[rev-vdW-DF2] two-layer PtSe2 in antiparallel alignment with one layer translated half the way from AbC AcB to AbC BaC stacking, stacking order: bottom → top, anions: uppercase, doping: symmetric dual gate, carrier temperature: 300 K, geometry: fixed (remark: not checked against measurements): electronic free energy relative to AbC AcB stacking with 3×10¹³ holes per cm² = 31.73 meV per unit cell, electronic free energy relative to AbC AcB stacking with 1×10¹³ holes per cm² = 30.94 meV per unit cell, electronic free energy relative to AbC AcB stacking with 0.3×10¹³ holes per cm² = 30.58 meV per unit cell, electronic free energy relative to AbC AcB stacking with no carriers = 30.42 meV per unit cell, electronic free energy relative to AbC AcB stacking with 0.3×10¹³ electrons per cm² = 30.33 meV per unit cell, electronic free energy relative to AbC AcB stacking with 1×10¹³ electrons per cm² = 30.13 meV per unit cell